With HSE (33% exact exchange) defect energies in mass action, we obtain for ZnTe, doped with 10^16.9 cm⁻³ Ag, grown at 620 °C with anion share 1 (remark: an upper limit) a log10 of the compensating charge density in cm⁻³ of 12.
Calculations on 10^19.45 cm⁻³ Na-doped SnSe from growth at 200 °C and anion share 1 with VASP (PBEsol) (remark: an upper limit) yield a log10 of the compensating charge density in cm⁻³ of 12.
Calculations on 10^17.5 cm⁻³ Mg-doped Cu2O from growth at 1100 °C and anion share 0.8 with VASP (PBEsol with hybrid band edges) yield a log10 of the compensating charge density in cm⁻³ of 19.76.
With VASP (PBEsol with hybrid band edges), we obtain for ZnSe–ZnS alloy (42% ZnS) doped with Na to 10^19.4 cm⁻³ and grown at 300 °C, anion share 0.31 and a hydrogen partial pressure of 10^0 bar (remark: hydrogen from H2 or its compound with the anion, whichever gives it the lower chemical potential) a log10 of the compensating charge density in cm⁻³ of 16.85 and a thermodynamic supersaturation of 0.575 eV.
Calculations on GaAs doped to 10^18.3 cm⁻³ with zinc, grown at 550 °C in 10^−1 bar of hydrogen with the anion chemical potential a fraction 0.6 of the way from the anion-poor to the anion-rich limit, and subsequently annealed at 475 °C with our DFT code (r2SCAN) (remark: an upper limit) yield a log10 of the compensating charge density in cm⁻³ of 12.
With VASP (PBEsol), we obtain for 10^15.4 cm⁻³ In-doped Si–5 at.% Ge grown at a temperature of 700 °C (remark: an upper limit) a log10 of the compensating charge density in cm⁻³ of 12.
With our DFT code (r2SCAN), we obtain for a solid solution of 10 mol% CdTe in ZnTe, As-doped at a level of 10^16.6 cm⁻³, after growth at 500 °C with anion share 0.5 (remark: an upper limit) a log10 of the compensating charge density in cm⁻³ of 12.
Calculations on GaP doped to 10^15.6 cm⁻³ with carbon and heat-treated at 475 °C following growth at 1000 °C in 10^−1 bar of hydrogen with the anion chemical potential a fraction 0.5 of the way from the anion-poor to the anion-rich limit with our DFT code (r2SCAN) (remark: an upper limit) yield a log10 of the compensating charge density in cm⁻³ of 12.
With VASP (PBEsol with hybrid band edges), we obtain for MgTe grown in a hydrogen ambient (10^0 bar, 300 °C, anion share 0.31) with N at a doping level of 10^19.4 cm⁻³ a log10 of the compensating charge density in cm⁻³ of 14.73 and a thermodynamic supersaturation of 0.846 eV.
With VASP (PBEsol), we obtain for synthetic diamond (C) grown at 1700 °C and containing beryllium impurities at 10^19.05 per cm³ (remark: an upper limit) a log10 of the compensating charge density in cm⁻³ of 12.
With VASP (PBEsol), we obtain for CuAlO2, doped with 10^20.1 cm⁻³ Mg, grown at 500 °C with anion share 1 and copper share 0.5 and 10^−2 bar of hydrogen, annealed at 500 °C (remark: hydrogen from H2 or its compound with the anion, whichever gives it the lower chemical potential; an upper limit) a log10 of the compensating charge density in cm⁻³ of 12.
Calculations on 10^18.41 cm⁻³ Na-doped SnS from growth at 300 °C and anion share 1 with HSE (33% exact exchange) defect energies in mass action (remark: an upper limit) yield a log10 of the compensating charge density in cm⁻³ of 12.